We ran PBE on ordered AgBr$_{0.75}$Cl$_{0.25}$ (Pm$\bar{3}$m, #221) and found that its frequency of the highest optical mode at Γ in the computed cell is 126.7 cm-1 and its excess enthalpy over a mechanical mixture of Fm$\bar{3}$m AgBr and Fm$\bar{3}$m AgCl is 3.179 meV/atom.
When Mg$_{3}$SbAs (C2/m, #12) is calculated with r2SCAN, the frequency of the highest optical mode at Γ in the computed cell is 323.9 cm-1.
When GeCSi$_{10}$ (Cm, #8) is calculated with GFN1-xTB (tight binding), the frequency of the highest optical mode at Γ in the computed cell is 504.4 cm-1 and the excess enthalpy over a mechanical mixture of P$\bar{1}$ GeSi$_{5}$ and P$\bar{1}$ CSi$_{5}$ is 14.16 meV/atom.
When Sb$_{3}$As (R3m, #160) is calculated with AM05, the frequency of the highest optical mode at Γ in the computed cell is 185.8 cm-1.
We ran PBE on gallium oxide (R$\bar{3}$, #148) and found that its frequency of the highest optical mode at Γ in the computed cell is 635.0 cm-1.
When beta-magnesium chloride (P$\bar{3}$m1, #164) is calculated with PBE+D3(BJ), the frequency of the highest optical mode at Γ in the computed cell is 349.8 cm-1.
We ran PET-MAD-S 1.6 (machine-learned potential) on Rb$_{3}$KF$_{2}$Cl$_{2}$ (Pm, #6) and found that its frequency of the highest optical mode at Γ in the computed cell is 203.5 cm-1.
We ran SevenNet-0+D3(BJ) (machine-learned potential) on GaInO3 (R-3) and found that its frequency of the highest optical mode at Γ in the computed cell is 624.8 cm-1.
We ran SevenNet-l3i5 (machine-learned potential) on SnTi$_{4}$GeO$_{12}$ (C222, #21) and found that its frequency of the highest optical mode at Γ in the computed cell is 957.7 cm-1.
We ran PBE on HfSnO4 (I41/a) and found that its frequency of the highest optical mode at Γ in the computed cell is 694.5 cm-1.
We ran PET-MAD-S 1.6 (machine-learned potential) on HgNaH$_{3}$ (Pm$\bar{3}$m, #221) and found that its frequency of the highest optical mode at Γ in the computed cell is 1313 cm-1.
When TiZrSr$_{2}$O$_{6}$ (Fm$\bar{3}$m, #225) is calculated with PBEsol, the frequency of the highest optical mode at Γ in the computed cell is 843.6 cm-1.
When ordered Si$_{0.875}$Ge$_{0.125}$ (P$\bar{4}$3m, #215) is calculated with GFN1-xTB (tight binding), the frequency of the highest optical mode at Γ in the computed cell is 438.7 cm-1 and the alloy formation energy referenced to the Fd$\bar{3}$m phases of silicon and germanium is -53.79 meV/atom.
When 3C-silicon carbide is calculated with GFN1-xTB (tight binding), the frequency of the highest optical mode at Γ in the computed cell is 712.9 cm-1 and the alloy formation energy referenced to the Fd$\bar{3}$m phases of carbon and silicon is 27.53 meV/atom.
When Ba4SO3 (Pm-3m) is calculated with PBEsol, the frequency of the highest optical mode at Γ in the computed cell is 265.1 cm-1.
When HgZnSTe (R3m, #160) is calculated with r2SCAN, the frequency of the highest optical mode at Γ in the computed cell is 297.0 cm-1.
When ordered HgTe$_{0.75}$Se$_{0.25}$ (P$\bar{4}$3m, #215) is calculated with PBEsol, the frequency of the highest optical mode at Γ in the computed cell is 151.1 cm-1 and the excess enthalpy over a mechanical mixture of F$\bar{4}$3m HgTe and F$\bar{4}$3m HgSe is 7.956 meV/atom.
When Pb$_{3}$SnSSe$_{2}$Te (Pmmm, #47) is calculated with LDA, the frequency of the highest optical mode at Γ in the computed cell is 182.6 cm-1.
We ran r2SCAN on ordered In$_{0.25}$Ga$_{0.75}$Sb (P$\bar{4}$3m, #215) and found that its frequency of the highest optical mode at Γ in the computed cell is 215.7 cm-1 and its excess enthalpy over a mechanical mixture of F$\bar{4}$3m InSb and F$\bar{4}$3m GaSb is 15.91 meV/atom.
When selenium (C2, #5) is calculated with PBE+D3(BJ), the frequency of the highest optical mode at Γ in the computed cell is 220.0 cm-1.
When GeC$_{7}$ (P$\bar{4}$3m, #215) is calculated with MACE-MPA-0 (machine-learned potential), the frequency of the highest optical mode at Γ in the computed cell is 1065 cm-1 and the alloy formation energy referenced to the Fd$\bar{3}$m phases of carbon and germanium is 742.2 meV/atom.
When La2Zn6PbSi3 (P-6m2) is calculated with PET-OMat-S (machine-learned potential), the frequency of the highest optical mode at Γ in the computed cell is 299.5 cm-1.
We ran PET-MAD-S 1.6 (machine-learned potential) on MgZnO2 (P-4m2) and found that its frequency of the highest optical mode at Γ in the computed cell is 554.1 cm-1 and its excess enthalpy over a mechanical mixture of F$\bar{4}$3m ZnO and F$\bar{4}$3m MgO is -6.073 meV/atom.
When Cd$_{3}$S$_{2}$Te (I$\bar{4}$m2, #119) is calculated with Stillinger-Weber (force field), the frequency of the highest optical mode at Γ in the computed cell is 372.8 cm-1.